When triclinic CuTiO$_3$ (copper titanate) (space group P$\bar{1}$) is calculated with PBEsol, the theoretical energy gap between occupied and unoccupied states is 0.301 eV.
When 1T-TiS2 (space group P-3m1) is calculated with r²SCAN+D3(BJ), the theoretical energy gap between occupied and unoccupied states is 0.118 eV.
We ran HSE06 on a Bi dopant on a Te site (site 1 of 5) in triclinic ordered GeS$_{0.125}$Se$_{0.25}$Te$_{0.625}$ (space group P1) (1/10 substitution) and found that its theoretical energy gap between occupied and unoccupied states is 0.000 eV.
When a neutral vacant B site (site 3 of 5) in monoclinic InB$_5$N$_4$As$_2$ (space group Cm) (calculated in a cell of 36 atoms) is calculated with SG4, the theoretical energy gap between occupied and unoccupied states is 0.000 eV.
We ran PBEsol on a neutral Al-on-Ga antisite defect in orthorhombic GaAl$_3$N$_3$P (space group Amm2) (calculated in a cell of 64 atoms) and found that its theoretical energy gap between occupied and unoccupied states is 0.000 eV.
We ran PBEsol on Ga substituting for Mg in K2MgC2O6 (space group R-3m) (1 in 4) and found that its theoretical energy gap between occupied and unoccupied states is 0.186 eV.
We ran HSE06 on monoclinic Cu$_3$V$_2$O$_8$ (copper(II) orthovanadate) (space group P2$_1$/c) (remark: not the ground state) and found that its theoretical energy gap between occupied and unoccupied states is 2.585 eV and its highest spin magnetic moment among all atomic sites is 0.742 μ_B.
We ran HSE12 on a neutral Ir-on-Sc antisite defect in rhombohedral Sc$_6$IrO$_{12}$ (space group R$\bar{3}$) (calculated in a cell of 38 atoms) and found that its theoretical energy gap between occupied and unoccupied states is 1.602 eV, its M$_{tot}$ per cell is 6 μ_B and its highest spin magnetic moment among all atomic sites is 1.125 μ_B.
When a P dopant on a S site (site 2 of 4) in trigonal SnBi$_4$S$_7$ (space group P$\bar{3}$m1) (1/21 substitution) is calculated with HSE06, the theoretical energy gap between occupied and unoccupied states is 0.361 eV, the M$_{tot}$ per cell is 1 μ_B and the highest spin magnetic moment among all atomic sites is 0.202 μ_B.
We ran N12-SX on CdHg5S2Te4 (space group P3m1) and found that its theoretical energy gap between occupied and unoccupied states is 0.000 eV.
When a neutral vacant W site (site 3 of 3) in monoclinic ordered W$_{0.75}$Mo$_{0.25}$Se$_{1.75}$Te$_{0.25}$ (space group Pm) (calculated in a cell of 24 atoms) is calculated with OFR2, the theoretical energy gap between occupied and unoccupied states is 0.000 eV.
When rhombohedral Mg$_2$AgO$_6$I (space group R3) is calculated with HSE12s+SOC, the theoretical energy gap between occupied and unoccupied states is 2.753 eV.